- Y2MnCoO6 (P-6m2), -1% (11-20) biaxial strain: SevenNet-l3i5 (machine-learned potential) (remark: not the ground state) elastic strain energy 1.955 meV atom⁻¹, mean biaxial stress (tension positive) -2.698 GPa
- SnSe2O6 (Pa-3), uniaxial [001] strain of +1.5%: PBEsol elastic strain energy 0.233 meV atom⁻¹, tension-positive uniaxial stress 0.379 GPa
- Cd5Se3Te2 (Imm2), +1.12% shear strain between [100] and [001]: PET-OMat-S+D3(BJ) (machine-learned potential) elastic strain energy 0.259 meV atom⁻¹, shearing stress (τ) 0.231 GPa
- NaBaTiBiO6 (F-43m), uniaxial [001] strain of -2%: PBE elastic strain energy 4.443 meV atom⁻¹, tension-positive uniaxial stress -5.151 GPa
- ordered Zr0.75Ti0.25O2 (I-42m), -2% (110) biaxial strain: rigid-ion Morse (force field) elastic strain energy 10.07 meV atom⁻¹, mean biaxial stress (tension positive) -7.498 GPa
- Ruddlesden-Popper distrontium stannate (I4/mmm), (110) plane strained biaxially by +1.6%, remaining dimensions unchanged: PET-OMAD-S (machine-learned potential) elastic strain energy 6.447 meV atom⁻¹, mean biaxial stress (tension positive) 4.212 GPa
- Ni3Cu5 (P2/m), -1.5% biaxial strain in the (010) plane: PBE elastic strain energy 4.297 meV atom⁻¹, mean biaxial stress (tension positive) -3.915 GPa
- calcium orthosilicate (Ca2SiO4) (P21/c), uniaxial [100] strain of -3%: rigid-ion Morse (force field) elastic strain energy 4.586 meV atom⁻¹, tension-positive uniaxial stress -3.331 GPa
- elemental selenium (Se) (P3121), uniaxial [0001] strain of +2%: PBE+D3 elastic strain energy 2.118 meV atom⁻¹, tension-positive uniaxial stress 1.324 GPa
- Rb2KAsF6 (Fm-3m), shear strain of +1.5% between the [001] and [110] directions: PET-OMat-S (machine-learned potential) elastic strain energy 0.064 meV atom⁻¹, shearing stress (τ) 0.078 GPa
- antifluorite disodium selenide, uniaxial [001] strain of +2%: LDA elastic strain energy 1.272 meV atom⁻¹, tension-positive uniaxial stress 0.835 GPa
- molybdenum(IV) selenide (MoSe2), freestanding sheet, strained +1.5% along both in-plane axes: PET-OMat-S+D3(BJ) (machine-learned potential) elastic strain energy 5.705 meV atom⁻¹, avg. in-plane σ2D (tension > 0) 1.904 N/m
- ZrPtS4, freestanding sheet, in-plane uniaxial ε = +1%, ⊥ shortest lattice translation: PBE elastic strain energy 0.433 meV atom⁻¹, uniaxial stress (tension positive) 0.468 N/m
- ordered Ba0.5Sr0.5Zr0.5Ti0.5O3 (Pmm2), (001) plane strained biaxially by +4.5%, remaining dimensions unchanged: rigid-ion Morse (force field) (remark: doubtful) elastic strain energy 60.95 meV atom⁻¹, mean biaxial stress (tension positive) 14.02 GPa
- HfZrTaS6, sheet, +0.75% biaxial strain in its plane: MACE-MPA-0 (machine-learned potential) elastic strain energy 1.332 meV atom⁻¹, avg. in-plane σ2D (tension > 0) 0.734 N/m
- Cu2BiSbS4 (P21/m), uniaxial [010] strain of +1.2%: PET-OMat-S+D3(BJ) (machine-learned potential) elastic strain energy 0.657 meV atom⁻¹, tension-positive uniaxial stress 0.818 GPa
- WCrB8 (C2/m), +2.4% biaxial strain in the (010) plane, other dimensions held: PET-OMat-S (machine-learned potential) elastic strain energy 21.65 meV atom⁻¹, mean biaxial stress (tension positive) 16.94 GPa
- BaSrZrNbO6 (P4mm), +2.4% (100) biaxial strain: PET-OMAD-S (machine-learned potential) elastic strain energy 16.98 meV atom⁻¹, mean biaxial stress (tension positive) 7.746 GPa
- ordered In0.75Ga0.25As0.5Sb0.5 (R3m), uniaxial [11-20] strain of -1%: PET-OMat-S (machine-learned potential) elastic strain energy 0.622 meV atom⁻¹, tension-positive uniaxial stress -0.614 GPa
- ordered In2Si0.5Ge1.5O7 (R-3m), uniaxial [1-100] strain of -3%: PET-OMat-S (machine-learned potential) elastic strain energy 6.090 meV atom⁻¹, tension-positive uniaxial stress -6.348 GPa
- ordered AlP0.5As0.5 (R3m), -1.2% (0001) biaxial strain: WC elastic strain energy 3.485 meV atom⁻¹, mean biaxial stress (tension positive) -2.145 GPa
- alumotantite (aluminum orthotantalate), +0.5% (010) biaxial strain: PBEsol elastic strain energy 0.592 meV atom⁻¹, mean biaxial stress (tension positive) 2.220 GPa
- Li2TaNbO6 (R-3), -3% biaxial strain in the (11-20) plane: PET-MAD-S 1.6 (machine-learned potential) elastic strain energy 20.67 meV atom⁻¹, mean biaxial stress (tension positive) -10.90 GPa
- GaAl2N3 (Cm), (001) plane strained biaxially by +1%, remaining dimensions unchanged: MACE-MPA-0 (machine-learned potential) elastic strain energy 2.823 meV atom⁻¹, mean biaxial stress (tension positive) 4.003 GPa